DFT results

## tetragonal Sc$_2$TcAu (P4/mmm)
r2SCAN results
formation enthalpy: -0.59 eV per atom

## rhombohedral MgTe (R$\bar{3}$m)
r2SCAN+rVV10 results
magnetic moment: 0.00 μB/atom

## cubic Na$_2$Sr$_2$(SO$_4$)$_3$ (I2$_1$3)
HSE06 results
high-frequency dielectric constant: 2.28
lowest Γ-point optical vibrational wavenumber: -47 cm^-1
top of the phonon spectrum at Γ with the LO–TO correction applied: 1241 cm^-1

## rhombohedral Mg$_3$BiSb (R3m)
HSE06+D3 results
formation enthalpy: -0.35 eV per atom

## rhombohedral Na$_4$CaP$_{14}$ (R$\bar{3}$)
HSE06 results
calculated direct band gap: 2.52 eV
theoretical density: 1.84 g cm⁻³
E$_{compound}$ − E$_{competing}$ phases: 60 meV per atom

## ScTc2 (Fd-3m)
r2SCAN with the coupling to phonons results
electronic heat capacity coefficient γ$_{el}$ (r2SCAN functional): 14.17 mJ/(mol K²)

## KSbS2 (Cc)
r2SCAN, static, by perturbation theory results
static Kurtz–Perry effective NLO coefficient d$_{KP}$: 17.13 pm/V
max. static d$_{eff}$ (all polarizations parallel): 39.46 pm/V

## rhombohedral AuScO$_2$ (R$\bar{3}$m)
TASK results
excess of the minimum direct energy gap over E$_g$ (DFT, TASK functional): 0.33 eV

## (11$\bar{2}$0) hexagonal RbAg$_2$Au$_3$ surface (P6/mmm)
r2SCAN results
WF: 3.81 eV

## monoclinic K$_3$Bi$_2$V$_3$O$_{12}$ (C2/c)
r2SCAN results
ε$_{elec}$ from r2SCAN: 3.86

## rhombohedral YBiCl$_6$ (R3)
r2SCAN with the gap of HSE06, with independent particles results
thin-film extinction coefficient (k) at λ = 193 nm: 1.06
film refractive index at 193 nm: 2.26

## rhombohedral Mo$_5$P$_4$Te$_2$ (R3m)
r2SCAN+D4 results
theoretical density: 7.56 g cm⁻³
DOS at E$_F$: 0.334 per eV per atom